First-principles data

formula	symmetry	case	theory	remark	result
Ge–O bond cleavage of the Ge(GeH₃)(OH)₂–OGeH₃ cluster (native GeOx model) by HF in water	-	associative attack at 1 molar etchant, with 3 more water molecules included explicitly	LC-ωPBE-D3(BJ)/SMD//B3LYP-D4	this method missed its lab check	largest free energy barrier at 25 °C measured from the reactants or any preceding minimum 58.1 kJ/mol; log10 k (Eyring, per bond, k in s⁻¹, 25 °C, 1 M etchant) 2.6
rearranged form of amorphous InGaZnO4 with OH, then modified (added HCl: 5.2 per nm²)	-	recoil ejection of H2O from the surface, kick along the outward normal to the group H2O as a whole, which has no covalent bonds to the surface and whose O lies 1.08 Å below the highest atom, 1.16 nm² cell at 0 K, one trajectory after a recoil of 1.122 eV	r2SCAN molecular dynamics	may be off, as the trajectory didn't conserve energy well; a learned potential made the glass	maximum restoring force on H₂O 0.69 eV/Å; Δz(H₂O) at peak force 0.44 Å; polar angle of the H₂O flight direction upon escape from the surface 4 degrees; lateral KE of the ejected H₂O as it comes clear 0.00 eV; rovibrational kinetic energy of H₂O as it clears the surface 0.01 eV; total kinetic energy of the slab atoms at the moment the H₂O comes clear 0.16 eV
ordered Hf₀.₅Zr₀.₅O₂	Pc, No. 7	F-on-O substitution, O site, 1 Hf + 2 Zr neighbours at a mean 2.11 Å, net moment 0 μB at charge +1 and 1 μB at charge 0, metastable form at charge +1	HISS	from an extrapolated curve; such barriers missed their lab check, and real ones can be far lower	Eb,n (classical, CC diagram, q = +1 before capture) 0.03 eV; Marcus electron-capture barrier, q = +1 0.04 eV
MoCl₅ precursor or reactant on a fluorinated hexagonal wurtzite ZnO(101̄0) surface with 11.9 fluorine atoms per nm²	-	coverage 0.75 per nm², reacted: split into MoCl4 (on O and Zn) and Cl (on Zn), 1 Mo-Cl bond opened	HSE06-D3//r2SCAN+rVV10	not checked against measurements; the surface is metastable, as it has a lower form; other products may be lower	reactive adsorption energy from the gas (negative if exothermic) -2.69 eV